Simulation summary

V_O with added Se near the a-SiO2/a-InGaZnO4 interface (model 2), d_int = 1.2 Å (in a-InGaZnO4, from interface #1) by r2SCAN (remark: one site in one model; shallow levels aren't counted; its depth differs with its charge) => stable charge state at the VBM of amorphous InGaZnO4 2 e, thermodynamically stable charge state for EF at the a-InGaZnO4 CBM 0.00 e